DFT results

Calculations on the band of the rock of CH3 bonded to C (mixed with the rock of CH3 bonded to N; C-C stretch of CH3 bonded to C; the highest in wavenumber of 3 such; 3 modes per cell) at the reacting site before the step O-H* + O-Hf(NEtMe)3* → (O)2Hf(NEtMe)2* + HNEtMe (earlier: Hf(NEtMe)4 binds at O-H and loses NEtMe as HNEtMe) on amorphous SiO2 with 4.1 OH/nm² (simulation cell of 1.5 nm²) with PBEsol (remark: not checked against measurements; one small patch, and a learned potential made the glass) yield an absolute IR intensity A per cell (E-field perpendicular to the surface) of 6.3 km/mol.